Calculated properties

Formula; Space group; Case; Method; Remark; Result; observed
selenospinel CuRh₂Se₄; -; (100)-plane biaxial strain: -2.25%; WC; -; N(E) within ~0.4 eV of EF 0.444 states/eV per atom; -
rhombohedral Y₃Pd₂Al₇; R3̄m; -; r2SCAN+rVV10; -; N(E) within ~0.4 eV of EF 0.447 states/eV per atom; -
triclinic NiAg₂Cu₂Ir₂; P1; ordering with Cm symmetry, 82% of pairs unlike; WC; -; N(E) within ~0.4 eV of EF 1.148 states/eV per atom; -
trigonal Sr₃Ag₂Zn₂P₄; P3̄m1; (101̄0)-plane biaxial strain: -1.2%; HSE; -; N(E) within ~0.4 eV of EF 0.024 states/eV per atom; -
orthorhombic NbW₃NiSi₇; Pmm2; -; GGA-PBEsol; -; N(E) within ~0.4 eV of EF 0.532 states/eV per atom; -
NbV7B8; C2; +2% biaxial strain in the (001) plane; r²SCAN; -; "N(E) within ~0.4 eV of EF 0.359 states/eV per atom; strain-induced change in total energy 15.86 meV atom⁻¹; mean in-plane stress σ∥ (positive = tensile) 12.99 GPa"; -
tetragonal Ni₂PdCuIn₈; P422; -; rVV10; -; N(E) within ~0.4 eV of EF 0.459 states/eV per atom; -
tetragonal RbCoF₃; P4/mmm; -; GGA-PBEsol; -; "N(E) within ~0.4 eV of EF 0.702 states/eV per atom; maximum atom-resolved spin moment 2.640 μB"; RbCoF3 (phase not stated): ordered moment 3 μB (for Co, 4.2 K)
trigonal Nb₂Re₂S₅Te₃; P3m1; (0001)-plane biaxial strain: -2%; BEEF-vdW; -; "N(E) within ~0.4 eV of EF 0.725 states/eV per atom; strain-induced change in total energy 5.949 meV atom⁻¹; mean in-plane stress σ∥ (positive = tensile) -2.419 GPa"; -
trigonal Au₃Ag₆Sn₂Bi; P3m1; in the unit cell of Ni₃Ag₆Sn₂Bi; GGA-PBEsol; -; N(E) within ~0.4 eV of EF 0.284 states/eV per atom; -
monoclinic Pd₂AlGe; P2₁/c; in the unit cell of Pd₂AlSn; r²SCAN; -; N(E) within ~0.4 eV of EF 0.304 states/eV per atom; -
trigonal Hf₂NiCu₃AlGa; P3m1; under an applied pressure of 2.5 GPa; r²SCAN; -; N(E) within ~0.4 eV of EF 0.391 states/eV per atom; -
monoclinic HfZrVS₆; Cm; ferromagnetic; rVV10; -; "N(E) within ~0.4 eV of EF 0.415 states/eV per atom; spin polarisation near the Fermi level 81.08 %; maximum atom-resolved spin moment 1.063 μB; arithmetic mean of the Voigt and Reuss shear moduli 23.74 GPa; E_Hill 59.28 GPa; Poisson's ratio (Hill) 0.249"; -
monoclinic Mo₄Rh₈Co₃Ni; Cm; biaxially strained by +2% in the (010) plane, cell otherwise fixed; r²SCAN; -; "N(E) within ~0.4 eV of EF 0.736 states/eV per atom; spin polarisation near the Fermi level -2.07 %; maximum atom-resolved spin moment 1.772 μB"; -
trigonal VNb₂Pt₂S₁₀; P3̄m1; -; r2SCAN+D3(BJ); -; "N(E) within ~0.4 eV of EF 0.366 states/eV per atom; spin polarisation near the Fermi level 34.91 %; maximum atom-resolved spin moment 1.308 μB"; -
monoclinic AgPd₃Au₂Sn₈; Pm; -; GGA-PBEsol; -; N(E) within ~0.4 eV of EF 0.364 states/eV per atom; -
Mn12Sn5; R32; on the lattice of Mn12Ge5; BEEF-vdW; -; "N(E) within ~0.4 eV of EF 1.053 states/eV per atom; spin polarisation near the Fermi level 23.06 %; maximum atom-resolved spin moment 1.603 μB"; -
orthorhombic SrMnIrAs₂; F222; uniaxial [001] strain of +0.8%; GGA-PBEsol; -; "N(E) within ~0.4 eV of EF 0.531 states/eV per atom; maximum atom-resolved spin moment 2.466 μB; strain-induced change in total energy 0.156 meV atom⁻¹; uniaxial tensile stress (negative in compression) 0.365 GPa"; -
orthorhombic GeSnC; Fdd2; -; optB86b-vdW; doubtful: the cells may differ in a second way, such as a distortion that only some of them made, so their differences needn't come from the stated change; N(E) within ~0.4 eV of EF 0.322 states/eV per atom; -
orthorhombic Bi₂SbSe₄; Imma; in the unit cell of Bi₂SbTe₄; GGA-PBEsol; -; N(E) within ~0.4 eV of EF 0.415 states/eV per atom; -
rhombohedral CuGa₄MnSe₈; R3m; -; HSE; -; "N(E) within ~0.4 eV of EF 0.137 states/eV per atom; spin polarisation near the Fermi level 94.94 %; maximum atom-resolved spin moment 4.290 μB"; -
tetragonal MgHf₂Ni₉; P4/mmm; (001)-plane biaxial strain: +0.8%; GGA-PBEsol; -; "N(E) within ~0.4 eV of EF 0.881 states/eV per atom; spin polarisation near the Fermi level -16.48 %; maximum atom-resolved spin moment 0.305 μB; mean in-plane stress σ∥ (positive = tensile) 1.981 GPa"; -
trigonal TiNbC; P3m1; ordering with P3m1 symmetry, 25% of pairs unlike; r2SCAN+rVV10; -; N(E) within ~0.4 eV of EF 0.704 states/eV per atom; -
tetragonal Mn₂IrRh₂PtAl₂; I4̄; -; HSE; -; "N(E) within ~0.4 eV of EF 0.139 states/eV per atom; spin polarisation near the Fermi level 19.28 %; maximum atom-resolved spin moment 4.180 μB"; -